DFT results

crystal, symmetry, system, theory, remark, result
TiMoHfO9, P4mm, -, HISS, doubtful: the cell isn't fully relaxed, volume 15 Å3/atom
AgCuHgGeTe4, I-4, -, PET-OMAD-S (machine-learned potential), -, "C44 21.98 GPa; Poisson's ratio (Voigt–Reuss–Hill average) 0.358; speed of sound (longitudinal, polycrystalline) 3.186 km/s; v_t (polycrystal) 1.498 km/s; Debye temperature from elastic constants 162.1 K"
Al3SbAs2, P-3m1, P3m1 order with 17% unlike pairs, WC, doubtful: it includes the strain energy of another functional's geometry, energy difference ΔE with respect to the P-3m1 arrangement having 33% dissimilar-atom pairs 7.272 meV atom⁻¹
rhombohedral CaLaPTe, R3m, -, AM05+U, -, hole effective mass m_h* harmonically averaged over directions 0.363 m_0
triclinic C11H17NSe3, P1, -, rVV10, doubtful, hole effective mass m_h* harmonically averaged over directions 5.155 m_0
monoclinic IrInS4, P2/m, -, GGA-PBEsol, -, lowest zone-centre optic mode frequency (negative when imaginary) 44.06 1/cm
hexagonal WNiP, P-62m, -1.2% axial strain in the [0001] direction, GGA-PBEsol, -, volume 12 Å3/atom
trigonal HfSn4S7Se3, P3m1, -, SOGGA, -, computed minimum direct energy gap 1.208 eV